{"formula": "clean Ru(0001) surface", "case": "reaction Hf(OiPr)4 → C12H27HfO4* + H* (by C-H scission; Hf(OiPr)4 = tetraisopropoxohafnium) at a full inhibitor layer of aniline (bound by aniline → C6H6N* + ½ H2; 1.9 per nm²), 1.57 nm² surface unit cell", "xc": "r²SCAN+rVV10", "remark": "not checked against measurements", "ΔE, separated reactants → adsorbed products [eV]": -1.68}
{"formula": "clean W(110) surface", "case": "reaction OctSH → C8H17S* + H* (by C-H scission; OctSH = 1-octanethiol), 1.48 nm² surface unit cell", "xc": "rev-vdW-DF2//r²SCAN+rVV10", "remark": "not checked against measurements", "ΔE, separated reactants → adsorbed products [eV]": -2.59}
{"formula": "the reaction CHCHCHCC* + O* → CCHCHCC* + OH* on Mo(111)", "xc": "r²SCAN+rVV10//rev-vdW-DF2", "remark": "not checked against measurements", "ΔE_rxn (species adsorbed separately) [eV]": 0.61}
{"formula": "reaction Ti(N(CH3)2)(Cp)* → Ti(Cp)* + N(CH3)2* on Al-terminated Al3Ti(110)", "xc": "rev-vdW-DF2", "remark": "this method puts whole depositions too far uphill", "ΔE_rxn (species adsorbed separately) [eV]": -0.03}
{"formula": "SiHI₃(ads) → SiI₃(ads) + H(ads) on Si-terminated NiSi₂(111)", "xc": "rev-vdW-DF2", "remark": "not checked against measurements", "ΔE_rxn (species adsorbed separately) [eV]": -0.98}
{"formula": "amorphous SiO₂ film surface with an areal OH density of 4.1/nm²", "case": "reaction O-[C4H12NSi]* + Hf(OiPr)4 → O-Hf(OiPr)3* + [C4H12NSi]OiPr (Hf(OiPr)4 = tetraisopropoxohafnium) at a full inhibitor layer of bis(dimethylamino)dimethylsilane (bound by SiMe2(NMe2)2 + H* → SiC4H12N* + C2H7N; 2.1 per nm²), less one molecule per cell,, 1.45 nm² surface unit cell", "xc": "HSE06-D3(BJ)//r²SCAN+rVV10", "remark": "not checked against measurements; one patch of a glass that a learned potential made; the reference layer relaxed to a lower form; the slab has a lower form", "ΔE, separated reactants → adsorbed products [eV]": -0.92, "ΔE, separated reactants → separated products [eV]": 0.00}
{"formula": "cyclo[CCCH₂CH₂CHCHCH₂CH](ads) + O(ads) → cyclo[CCCH₂CH₂CCHCH₂CH](ads) + OH(ads) on Rh(211)", "xc": "RPBE//rev-vdW-DF2", "remark": "not checked against measurements", "ΔE_rxn (species adsorbed separately) [eV]": 0.35}
{"formula": "amorphous Al2O3 with 7.2 OH per nm²", "case": "reaction O-H* + SiH2Cl2 → O-SiH2Cl* + HCl, 1.11 nm² cell", "xc": "HSE06-D3(BJ)//r²SCAN+rVV10", "remark": "not checked against measurements; one patch of a glass that a learned potential made; other bonds change too; the slab has a lower form", "ΔE, separated reactants → adsorbed products [eV]": -1.31, "ΔE, separated reactants → separated products [eV]": -0.82, "reaction energy for desorption of the gaseous product [eV]": 0.48}